Relaxed structures from a DFT study of the gas-phase ligand exchange AlF3 + SiH(CH3)3 → AlHF2 + SiF(CH3)3

They can include metastable forms and fragments. Learned potentials proposed many of the starting structures.

The products' complex (1 Al, 3 C, 3 F, 10 H and 1 Si atoms, singlet), relaxed in ωB97X-D3(BJ):
18
pbc="F F F"
Al -0.855 -1.326 2.221
F -1.698 -1.968 0.924
F 0.641 -2.023 2.454
F -0.287 0.247 1.303
C 1.238 1.898 -0.325
H 1.588 2.119 -1.347
H 2.123 1.747 0.311
H 0.689 2.779 0.042
Si 0.162 0.392 -0.339
H -1.66 -0.799 3.461
C -1.438 0.614 -1.232
H -1.97 1.514 -0.888
H -1.256 0.718 -2.314
H -2.083 -0.263 -1.07
C 1.06 -1.169 -0.734
H 1.486 -1.104 -1.75
H 0.38 -2.032 -0.694
H 1.881 -1.345 -0.023

The reactants' complex (1 Al, 3 C, 3 F, 10 H and 1 Si atoms, singlet), relaxed in ωB97X-D3(BJ):
18
pbc="F F F"
Al 0.216 2.436 -0.691
F -1.286 2.875 -0.151
F 1.423 2.33 0.443
F 0.65 2.861 -2.227
C -1.199 -1.65 -0.865
H -1.278 -2.574 -0.268
H -0.828 -1.923 -1.865
H -2.209 -1.228 -0.971
Si -0.057 -0.452 -0.018
H -0.066 0.715 -1.033
C -0.721 0.167 1.597
H -1.701 0.65 1.467
H -0.841 -0.686 2.285
H -0.036 0.891 2.059
C 1.708 -1.012 0.044
H 1.798 -1.895 0.699
H 2.348 -0.214 0.448
H 2.078 -1.291 -0.954
